CaAuBr4 (P2_1/c) was studied in r²SCAN+rVV10 shifted to the HSE06 gap, where its calculated E_onset − Eg equals 0.01 eV, its lowest photon energy with direct absorption coefficient α_dir ≥ 10 μm⁻¹ equals 1.42 eV, its linear absorption coefficient (direct transitions, 589 nm) equals 0.00 per μm and its ideal solar cell efficiency for a 0.5 μm thick absorber with direct absorption only equals 20.4 %. TbNi2B2C (I4/mmm) was studied in r²SCAN, where its abs(CQ) for B equals 1.19 MHz, its highest B NQR frequency equals 0.597 MHz, its principal EFG component Vzz at the C site equals -1.71 ×10²¹ V/m² and its EFG asymmetry parameter η at the C site equals 0.00. Within r²SCAN, TiFe6Sn6 (P6/mmm) is found to have a principal EFG component Vzz at the Ti site of -3.04 ×10²¹ V/m², an EFG asymmetry parameter η at the Ti site of 0.00, an abs(CQ) for Ti of 18.2 MHz, a highest Ti NQR frequency of 3.90 MHz, a principal EFG component Vzz at the Fe site of 3.66 ×10²¹ V/m² and an EFG asymmetry parameter η at the Fe site of 0.93. Rb2GeBr2Cl4 (I4/mmm) was studied in r²SCAN + spin-orbit coupling, where its r2SCAN band gap with spin-orbit coupling equals 1.59 eV. PbC10N2H8Br2 (C2/m) was studied in r²SCAN+rVV10, where its average Bader volume per N atom equals 15.8 Å^3, its average Bader volume per H atom equals 6.4 Å^3, its average Bader volume per Pb atom equals 24.5 Å^3, its average Bader volume per C atom equals 10.9 Å^3 and its average Bader volume per Br atom equals 40.1 Å^3. Within r²SCAN+rVV10, C6H5BrN2O (P2_1/c) is found to have an average Bader volume per C atom of 9.2 Å^3, an average Bader volume per H atom of 4.8 Å^3, an average Bader volume per O atom of 17.5 Å^3, an average Bader volume per N atom of 16.1 Å^3 and an average Bader volume per Br atom of 37.5 Å^3. Within r²SCAN+rVV10, La2SnBi (Cmcm) is found to have a ρλ product along the least favorable axis of 68.2 ×10⁻¹⁶ Ω m². TiV2B2 (P4/mbm) was studied in r²SCAN, where its C11 equals 514 GPa, its C12 equals 83.1 GPa, its C13 equals 130 GPa, its C33 equals 399 GPa, its C44 equals 187 GPa and its C66 equals 167 GPa. CoRh3Pt12 (P4/mmm) was studied in r²SCAN, where its 3d-projected electron count per Co site in the occupied bands equals 7.5, its band center ε_3d − EF of occupied Co states equals -2.77 eV, its 4d-projected electron count per Rh site in the occupied bands equals 8.2, its band center ε_4d − EF of occupied Rh states equals -2.61 eV, its 5d-projected electron count per Pt site in the occupied bands equals 8.9 and its band center ε_5d − EF of occupied Pt states equals -3.63 eV. V8C3N2 (C2/m) was studied in r²SCAN, where its imaginary part of the dielectric constant due to interband transitions at 3 eV equals 15 and its imaginary part of the dielectric constant due to interband transitions at 5 eV equals 10. Hf2Zr4Sn3C3 (C2/c) was studied in r²SCAN, where its plasma energy equals 4.20 eV, its √⟨v_F²⟩ equals 5.70 ×10⁵ m/s, its electrical resistivity times electron MFP equals 17.6 ×10⁻¹⁶ Ω m², its ωp,min equals 3.17 eV, its maximum plasma frequency equals 4.65 eV and its best-axis ρλ equals 15.2 ×10⁻¹⁶ Ω m². Cs2CuCdBr6 (I4/mmm) was studied in r²SCAN+U+rVV10, where its abs(CQ) for Cu equals 54.3 MHz, its highest Cu NQR frequency equals 27.2 MHz, its principal EFG component Vzz at the Cd site equals -14.5 ×10²¹ V/m² and its EFG asymmetry parameter η at the Cd site equals 0.00. K2Mg3H8 (C2/m) was studied in r²SCAN, where its hull distance equals 34 meV per atom, its cohesive energy equals 2.27 eV/atom and its crystallographic density Dx equals 1.40 g/cm3. Y3Se2S (P-3m1) was studied in r²SCAN (remark: metallic, and in good metals electrons carry most of the heat), where its ratio of bulk to shear moduli (K/G) equals 2.25, its compressional wave velocity equals 5.06 km s⁻¹, its shear wave velocity equals 2.67 km s⁻¹, its average sound velocity equals 2.99 km s⁻¹, its Debye temperature equals 313 K and its κ_min equals 0.72 W/m-K. Within r²SCAN, Sm2Bi2Ti3O12 (I4/mmm) is found to have an average Sm Bader charge of 2.23 e, an average Bi Bader charge of 1.98 e, an average Ti Bader charge of 2.33 e and an average O Bader charge of -1.28 e. Within r²SCAN+rVV10, AgAuCl2 (C2/m) is found to have a volume of 23.0 Å^3/atom. K2NaIrF6 (I4/m) was studied in r²SCAN, where its principal EFG component Vzz at the K site equals -0.93 ×10²¹ V/m², its EFG asymmetry parameter η at the K site equals 0.00, its abs(CQ) for K equals 1.35 MHz, its highest K NQR frequency equals 0.676 MHz, its principal EFG component Vzz at the Na site equals 0.153 ×10²¹ V/m² and its EFG asymmetry parameter η at the Na site equals 0.00. Within r²SCAN+U shifted to the HSE06 gap, Ni2ZrSnO6 (R3) is found to have a refractive index at 589 nm (E ⊥ c) of 2.10 and an index of refraction along c at a wavelength of 589 nm of 2.07. Within r²SCAN+U, Li2SrVCl6 (R3) is found to have an electron effective mass in the ab plane of 11 m_e and an effective electron mass in the c direction of 9.0 m_e. Within r²SCAN+U shifted to the HSE06 gap, Ba2AgNi3F12 (C2/m) is found to have a RI (long-wavelength limit) of 1.63, an ε_inf of 2.67, an index of refraction n for 589 nm light of 1.56, a birefringence Δn at long wavelengths of 0.152, a birefringence Δn at 589 nm of 0.223 and a lowest photon energy with direct absorption coefficient α_dir ≥ 1 μm⁻¹ of 1.95 eV. NaMoSiO5 (C2/c) was studied in r²SCAN+U shifted to the HSE06 gap, where its index of refraction along c at a wavelength of 589 nm equals 1.48, its refractive index along a* (λ = 589 nm) equals 2.01 and its index of refraction along b at a wavelength of 589 nm equals 2.03. Within r²SCAN, Cu2Au6Sn (C2/m) is found to have a shear modulus of 15.8 GPa, a Young's modulus of 45.1 GPa, a ν of 0.43, a crystallographic density Dx of 15.5 g/cm3, a B of 97.2 GPa and an elastic anisotropy index Aᵁ of 9.1. RhAuBi2 (P-3m1) was studied in r²SCAN, where its ρλ product along the least favorable axis equals 17.4 ×10⁻¹⁶ Ω m². Li3Ni2OsO6 (C2/m) was studied in HSE, where its calculated band gap Eg equals 2.60 eV.